compound; space group; case; functional; remark; log10 of the equilibrium defect concentration per lattice site at 400 °C in the stoichiometric crystal; log₁₀ of the thermal-equilibrium defect concentration per lattice site at 400 °C for an 0.2 at.% Al excess; log₁₀ of the thermal-equilibrium defect concentration per lattice site at 400 °C for an 0.2 at.% Hf excess
Al3Hf; I4/mmm; Al on Hf's site, D022 structure; PBEsol + dilute-defect thermodynamics with r²SCAN vibrations; not checked against measurements; -12.8; -2.7; -19.0